MnNiSn [P63/mmc, no. 194], on the lattice of MnNiGe by r2SCAN (remark: doubtful) => orbital moment of the most magnetic element 0.009 μB
FeCuGa2 [P4/mmm, no. 123], +2.4% uniaxial strain along [001] by PBEsol => orbital moment of the most magnetic element 0.076 μB, energy relative to the unstrained cell 1.440 meV/atom, uniaxial stress, positive in tension 1.688 GPa